DFT results

We ran PET-OMat-S (machine-learned potential) on the (11-20) AlGaInN3 surface (P3m1) (9.9 Å thick film) and found that its E_surf is 1.4 J m⁻².
When a neutral zirconium monovacancy (8-fold site) in Zr3GeO8 (I-42m) (relative to the pure elements, supercell of 24 atoms) is calculated with LDA (remark: doubtful: it includes the strain energy of another functional's geometry), the E_form is 18.1 eV.
We ran HSE06 on La2ScTiO6 (I4/m) and found that its net magnetization is 0.1 μ_B/atom.
We ran SevenNet-0 (machine-learned potential) on the (001) B1 zinc monoxide surface (8.5 Å thick film) and found that its E_surf is 0.6 J m⁻².
We ran AM05 on a neutral sulfur monovacancy in a sheet of moly disulfide (36-atom cell, Mo-rich growth conditions) (remark: doubtful: it includes the strain energy of another functional's geometry) and found that its E_form is 1.7 eV.
We ran LAK on MoCrN2 (Pmm2) (remark: doubtful) and found that its density of states N(E) averaged over approximately E_F ± 0.4 eV is 0.673 states/eV per atom.
When the (100) Ni2GeSi surface (P21) (4.7 Å thick film) is calculated with revPBE, the density of states N(E) averaged over approximately E_F ± 0.2 eV is 0.409 states/eV per atom.
We ran HSE06@PBE on the (110) Al2LiNaSe4 surface (C2221) (13.2 Å thick film) and found that its theoretical electronic band gap is 3.4 eV.
We ran PBE+D4 on the (001) rock salt strontium monoxide surface (Fm-3m) (15.4 Å thick film) (remark: doubtful: it includes the strain energy of another functional's geometry) and found that its E_surf is 0.6 J m⁻².
When Sn4GeC3 (P-43m) is calculated with PBE, the bulk modulus is 91 GPa.
When Zr2CN (P4/mmm) is calculated with r2SCAN+rVV10, the density of states N(E) averaged over approximately E_F ± 0.4 eV is 0.245 states/eV per atom.
We ran PBE on PbTaSe2 (P-6m2) (remark: doubtful) and found that its density of states N(E) averaged over approximately E_F ± 0.4 eV is 0.392 states/eV per atom.
When ZnGeBr6 (R3) is calculated with PBE+D3(BJ), the bulk modulus is 17 GPa.
When Al2Ga4N3As3 (P3m1) is calculated with r²SCAN, the density of states N(E) averaged over approximately E_F ± 0.4 eV is 0.066 states/eV per atom.
When lanthanum(III) iodide (R-3) is calculated with vdW-DF-cx, the cell volume per atom is 46 Å³/atom.
When the (110) Ir2LaAs2 surface (P4/nmm) (6.5 Å thick film) is calculated with PBE, the density of states N(E) averaged over approximately E_F ± 0.2 eV is 0.579 states/eV per atom.
When the (001) surface of WMo2 (Fmmm) (13.4 Å film) is calculated with rev-vdW-DF2, the theoretical electronic band gap is 0.0 eV.
We ran PBE on the (010) Al5Cu2 surface (P-1) (11.3 Å thick film) and found that its work function φ is 4.2 eV.
When the (110) ScYN2 surface (P4/mmm) (11.8 Å thick film) is calculated with PBE, the E_surf is 0.9 J m⁻².
When Zn4S3O (P-43m) is calculated with MACE-MPA-0 (machine-learned potential), the cell volume per atom is 18 Å³/atom.
We ran PBE on arsenic substituting for germanium (site 8 of 8) in SnSi7Ge8 (P1) (site fraction 1/16) and found that its lattice parameter a is 4.041 Å, its b-axis length is 6.935 Å, its length of lattice vector c is 13.86 Å, its mean dopant–neighbour distance over the 4 closest atoms is 2.465 Å and its volume change per atom is 0.262 %.
When a 2D slab of r-boron nitride (R3m) (2 monolayers) is calculated with PBE0@PBE (remark: doubtful), the electron affinity (EA) is 0.5 eV. Experiment gives BN (cubic, F-43m) an electron affinity of -0.3 eV.
When a neutral Si vacancy in SiGe5 (I-4m2) (30-atom cell, Ge-rich) is calculated with PBEsol, the E_form is 2.5 eV.
When Ga2TeSe (P3m1) is calculated with PBE+D3(BJ), the cell volume per atom is 27 Å³/atom.